Simulation summary

DFT (PBEsol) gives V2Ti2C3 in R3m (-1% biaxial strain parallel to (0001)) a cell volume per atom of 10.2 Å³/atom. SevenNet-0+D3(BJ) (machine-learned potential) predicts that PdTi2S6 in P-1 has a B_0 of 59 GPa. HISS predicts that MgZn3Te4 in P-43m has a cell volume per atom of 29.7 Å³/atom. DFT (PBEsol) gives Co2YSi2 in I4/mmm (at p = 20 GPa) a cell volume per atom of 12.9 Å³/atom. DFT (r2SCAN) gives AlTaZr in P63/mmc a density of states N(E) averaged over approximately E_F ± 0.2 eV of 0.360 states/eV per atom, a modulus of rigidity (Hill average) of 76.40 GPa, an E_VRH of 194.7 GPa, an elastic stiffness constant C11 of 253.6 GPa, an elastic stiffness constant C12 of 115.3 GPa and an elastic stiffness constant C13 of 57.87 GPa. DFT (LDA) gives Hf2CaBaO6 in Fm-3m a theoretical smallest valence-to-conduction band gap at the same k-point of 3.558 eV. DFT (PBEsol) predicts that Au3Cu3Sn2 in Pmmm has a density ρ of 13.02 g cm⁻³, a ⟨d_NN⟩ of 2.770 angstrom, a lattice constant a of 3.839 angstrom, a length of lattice vector b of 4.120 angstrom, a length of lattice vector c of 8.214 angstrom and an average of the 12 shortest interatomic distances from the Au site of 2.859 angstrom. PET-OMat-S (machine-learned potential) predicts that Cu3SiTe4 in I-42m has a lowest optical phonon frequency at Γ (imaginary shown as negative) of 50.76 cm^-1.